Computed values

According to PBEsol on HSE06 geometries, an O vacancy (charge +2; 3.1 Å into the amorphous SiO2 from the interface; nearest its centre are O at 1.2 Å, O at 1.7 Å and Si at 2.0 Å) in a stack of a-Hf0.5Zr0.5O2-coated a-SiO2 (remark: atoms' shifts narrowly missed their lab check; one small model of the interface; includes a wider rearrangement of the stack) has a defect-induced initial-state O 1s binding-energy shift for one atom 3.4 Å from the defect center (2nd highest value among 3 site types at that distance) of 0.67 eV, a defect-induced initial-state O 1s binding-energy shift for one atom 3.4 Å from the defect center (highest value among 3 site types at that distance) of 0.81 eV, an initial-state ΔBE(O 1s) due to the defect (single atom, lower ΔBE of 2 site types 3.6 Å from defect center) of 0.23 eV, a defect-induced O 1s core-level binding energy shift (initial-state approximation, single atom at 3.6 Å from the defect centre, higher-valued of 2 groups there) of 0.35 eV and a defect-induced Si 2p core-level binding-energy shift without final-state effects, for an individual atom 3.6 Å from the defect centre of 0.69 eV.

According to PBEsol on r²SCAN geometries, interstitial H (0.9 Å outside the electrode's outer plane that the polarization points away from; nearest its centre are H at 0.0 Å, W at 1.9 Å and W at 1.9 Å) in a stack of orthorhombic Hf0.5Zr0.5O2 sandwiched between W(001) electrodes with 6.0 additional O atoms/nm² (remark: atoms' shifts narrowly missed their lab check; one small model of the interface; the stack has a lower, rebuilt form) has a defect-induced O 1s core-level binding-energy shift without final-state effects, for an individual atom 3.4 Å from the defect centre of -0.03 eV, a defect-induced W 4f core-level binding-energy shift without final-state effects, for an individual atom 3.5 Å from the defect centre of 0.03 eV, a defect-induced initial-state W 4f binding-energy shift averaged over 3 atoms 3.6 Å from the defect center of 0.01 eV and a defect-induced O 1s core-level binding-energy shift without final-state effects, for an individual atom 3.7 Å from the defect centre of 0.01 eV.

According to PBEsol on HSE06 geometries, an O vacancy with added H (charge +1; 1.3 Å into the amorphous SiO2 from the interface; nearest its centre are H at 0.0 Å, O at 1.0 Å and O at 1.5 Å) in a stack of a-SiO2-coated a-InGaZnO4 (remark: atoms' shifts narrowly missed their lab check; one small model of the interface; includes a wider rearrangement of the stack; atoms move off their sites; the passivant doesn't stay bonded at the defect; a lower structure may be missing) has a defect-induced O 1s core-level binding-energy shift without final-state effects, for an individual atom 1.0 Å from the defect centre of 0.79 eV, a defect-induced O 1s core-level binding-energy shift without final-state effects, for an individual atom 1.5 Å from the defect centre of 0.05 eV, a defect-induced Si 2p core-level binding-energy shift without final-state effects, for an individual atom 2.3 Å from the defect centre of 0.26 eV, a defect-induced O 1s core-level binding-energy shift without final-state effects, for an individual atom 2.6 Å from the defect centre of -0.36 eV, a defect-induced Si 2p core-level binding-energy shift without final-state effects, for an individual atom 2.9 Å from the defect centre of -0.44 eV and a defect-induced In 3d core-level binding energy shift (initial-state approximation, single atom at 2.9 Å from the defect centre, 3rd highest in value of 3 groups there) of 0.10 eV.

At the PBEsol on HSE06 geometries level, an O vacancy (charge 0; 3.5 Å into the amorphous Al2O3 from the interface; nearest its centre are Al at 1.5 Å, Al at 1.7 Å and Al at 2.3 Å) in a stack of Al2O3/Ge(001) stack (remark: atoms' shifts narrowly missed their lab check; one small model of the interface) shows a defect-induced O 1s core-level binding-energy shift without final-state effects, for an individual atom 2.7 Å from the defect centre of 0.09 eV, a defect-induced initial-state O 1s binding-energy shift averaged over 2 atoms 2.8 Å from the defect center of 0.05 eV, a defect-induced O 1s core-level binding-energy shift without final-state effects, for an individual atom 2.9 Å from the defect centre of -0.61 eV, a defect-induced Al 2p core-level binding-energy shift without final-state effects, for an individual atom 3.0 Å from the defect centre of 0.24 eV, a defect-induced O 1s core-level binding-energy shift without final-state effects, for an individual atom 3.1 Å from the defect centre of -0.13 eV and a defect-induced O 1s core-level binding-energy shift without final-state effects, for an individual atom 3.2 Å from the defect centre of -0.07 eV.

According to PBEsol on HSE06 geometries, an O vacancy (charge +2; 2.6 Å into the amorphous In2O3 from the interface; nearest its centre are O at 2.0 Å, In at 2.1 Å and O at 2.3 Å) in a stack of amorphous HfO2 on amorphous In2O3 (remark: atoms' shifts narrowly missed their lab check; one small model of the interface; includes a wider rearrangement of the stack) has a defect-induced O 1s core-level binding energy shift (initial-state approximation, single atom at 2.5 Å from the defect centre, higher-valued of 2 groups there) of 0.50 eV, a defect-induced In 3d core-level binding-energy shift without final-state effects, for an individual atom 2.5 Å from the defect centre of 0.21 eV, a defect-induced O 1s core-level binding-energy shift without final-state effects, for an individual atom 2.8 Å from the defect centre of 0.42 eV, a defect-induced O 1s core-level binding-energy shift without final-state effects, for an individual atom 3.5 Å from the defect centre of 0.40 eV, an initial-state ΔBE(O 1s) due to the defect (single atom, lower ΔBE of 2 site types 3.6 Å from defect center) of 0.23 eV and a defect-induced O 1s core-level binding energy shift (initial-state approximation, single atom at 3.6 Å from the defect centre, higher-valued of 2 groups there) of 0.58 eV.

At the PBEsol on HSE06 geometries level, an O vacancy (charge +2; 0.8 Å into the amorphous Al2O3 from the interface; nearest its centre are In at 2.5 Å, Al at 2.9 Å and O at 2.9 Å) in a stack of Al2O3/In0.5Ga0.5As(001) stack (cation-terminated substrate) (remark: atoms' shifts narrowly missed their lab check; one small model of the interface; the alloy is an ordered stand-in; atoms move off their sites) shows a defect-induced O 1s core-level binding-energy shift without final-state effects, for an individual atom 3.9 Å from the defect centre of 0.37 eV, a defect-induced O 1s core-level binding-energy shift without final-state effects, for an individual atom 4.0 Å from the defect centre of 0.41 eV, a defect-induced Al 2p core-level binding-energy shift without final-state effects, for an individual atom 4.0 Å from the defect centre of 0.37 eV and a defect-induced Al 2p core-level binding-energy shift without final-state effects, for an individual atom 4.1 Å from the defect centre of 0.38 eV.

At the PBEsol on HSE06 geometries level, an O vacancy (charge 0; 5.2 Å into the amorphous Al2O3 from the interface; nearest its centre are Al at 1.9 Å, Al at 2.1 Å and Al at 2.1 Å) in a stack of a-Al2O3-coated a-SiO2 (remark: atoms' shifts narrowly missed their lab check; one small model of the interface) shows a defect-induced O 1s core-level binding energy shift (initial-state approximation, single atom at 2.6 Å from the defect centre, higher-valued of 2 groups there) of 0.28 eV, a defect-induced O 1s core-level binding energy shift (initial-state approximation, single atom at 2.7 Å from the defect centre, 3rd highest in value of 3 groups there) of -0.17 eV, a defect-induced initial-state O 1s binding-energy shift for one atom 2.7 Å from the defect center (2nd highest value among 3 site types at that distance) of 0.03 eV, a defect-induced initial-state O 1s binding-energy shift for one atom 2.7 Å from the defect center (highest value among 3 site types at that distance) of 0.21 eV, a defect-induced O 1s core-level binding-energy shift without final-state effects, for an individual atom 2.9 Å from the defect centre of -0.01 eV and a defect-induced O 1s core-level binding-energy shift without final-state effects, for an individual atom 3.0 Å from the defect centre of 0.22 eV.